{"compound": "Bi6AgPt", "space_group": "R-3", "method": "r2SCAN+rVV10", "volume-normalised absorption cross-section of a small spherical particle in water over 400–700 nm [μm²/μm³]": 12, "volume-normalised absorption cross-section of a small spherical particle in water over 700–1350 nm [μm²/μm³]": 2.5}
{"compound": "C10H11Br2CuNO5S", "space_group": "P-1", "method": "r2SCAN+rVV10 shifted to the HSE06 gap", "refractive index n (λ → ∞)": 1.79, "ε_∞": 3.19, "RI at 589 nm": 1.83, "long-wavelength birefringence": 0.358, "optical anisotropy Δn (589 nm)": 0.404, "Abbe's number": 23}
{"compound": "LaNiPO", "space_group": "P4/nmm", "method": "r2SCAN", "bulk modulus [GPa]": 103}
{"compound": "Au4PdTa", "space_group": "C2/m", "method": "r2SCAN", "5d-projected electron count per Ta site in the occupied bands": 4.0, "mean energy of the filled tantalum 5d states measured from the Fermi level [eV]": -3.10, "4d-projected electron count per Pd site in the occupied bands": 9.4, "mean energy of the filled palladium 4d states measured from the Fermi level [eV]": -2.68, "5d-projected electron count per Au site in the occupied bands": 9.6, "mean energy of the filled gold 5d states measured from the Fermi level [eV]": -5.04}
{"compound": "PbUO8Se2", "space_group": "Pmc2_1", "method": "r2SCAN", "ΔH_f [eV per atom]": -1.77}
{"compound": "IrAuS2", "space_group": "C2/c", "method": "r2SCAN", "calculated SOC-corrected minimum direct gap [eV]": 0.93}
{"compound": "Mo2Hg2O7", "space_group": "P-1", "method": "r2SCAN", "mean Bader basin volume V_Bader of Hg [Å^3]": 24.8, "mean Bader basin volume V_Bader of Mo [Å^3]": 9.1, "mean Bader basin volume V_Bader of O [Å^3]": 14.0}
{"compound": "Ag2AlSbSe4", "space_group": "P1", "system": "121Sb Mössbauer spectrum", "method": "r2SCAN+rVV10", "δ(Sb) relative to InSb [mm/s]": -5.98, "Sb quadrupole interaction eQV_zz [mm/s]": 4.50, "EFG tensor eigenvalue V_zz for Sb [×10²¹ V/m²]": -10.3, "EFG asymmetry parameter η at the Sb site": 0.18}
{"compound": "RuNbAs", "space_group": "Pnma", "method": "r2SCAN", "average Bader charge of Nb [e]": 1.23, "average Bader charge of Ru [e]": -0.50, "average Bader charge of As [e]": -0.73}
{"compound": "TiHfCrO6", "space_group": "P4_2nm", "method": "r2SCAN+U", "distance to the convex hull [meV atom⁻¹]": 90, "crystallographic density D_x [g/cm3]": 6.39, "ΔH_f (incl. SOC) [eV per atom]": -3.002}
{"compound": "ZnNa6Br8", "space_group": "Fm-3m", "method": "r2SCAN+rVV10 shifted to the HSE06 gap", "direct optical absorption onset E_onset at 10 μm⁻¹ [eV]": 5.68, "direct absorption coefficient at 589 nm [per μm]": 0.00, "ideal PCE at 0.5 μm absorber thickness (direct transitions only) [%]": 0.0}
{"compound": "RbCrUO6(OH)·H2O", "space_group": "P2_1/c", "method": "r2SCAN", "electron DOS mass m_de [m_0]": 10, "effective density of states in the conduction band at 300 K [cm^-3]": 8.3e+20, "energy separation to the next conduction band [eV]": 0.00, "effective mass (holes) [m_0]": 21, "hole density-of-states effective mass [m_0]": 14, "valence band effective density of states N_v at 300 K [cm^-3]": 1.4e+21}
{"compound": "Ba4InGe", "space_group": "P-1", "method": "r2SCAN", "shortest Ge–Ge bond length [Å]": 2.67, "minimum barium–germanium bond distance d_min [Å]": 3.37, "minimum barium–indium bond distance d_min [Å]": 3.67}
{"compound": "Ga4NiMnSc2", "space_group": "Amm2", "method": "r2SCAN", "normalized volume derivative of the magnetic moment, (V/M)(dM/dV)": 0.76, "bulk modulus (K) [GPa]": 103}
{"compound": "C4H14CoN2O6P2", "space_group": "C2/c", "method": "r2SCAN+rVV10", "2p-projected electron count per N site in the occupied bands": 3.2, "occupied N 2p band centre relative to the VBM [eV]": -8.05, "1s-projected electron count per H site in the occupied bands": 0.6, "occupied H 1s band centre relative to the VBM [eV]": -6.80, "3d-projected electron count per Co site in the occupied bands": 7.2, "occupied Co 3d band centre relative to the VBM [eV]": -1.92}
{"compound": "Al7Ag", "space_group": "Fmmm", "method": "r2SCAN", "hyperbolic window width [eV]": 0.00, "interband ε_2 averaged over 800–2500 nm": 76}